Compound & Symmetry & Functional & Enthalpy of formation [eV per atom] \\
\hline
Hf$_{2}$ZrTiO$_{8}$ & #121 & GGA-PBE & -3.40 \\